formula; case; method; remark; quadrupole coupling C_Q of ¹⁷O [MHz]
glassy InGaZnO4; "O atom (bonded to 1 In, 1 Ga and 2 Zn; 3.38 Å from the defect) at interstitial H (charge -1; as H on metal; nearest metals Zn at 1.6 Å, In at 1.9 Å, Zn at 2.6 Å, Ga at 3.0 Å and In at 3.3 Å)"; HSE06 on r2SCAN geometries; "such values missed their lab check; a learned potential made the glass; usually not the lowest form at this charge"; 3.47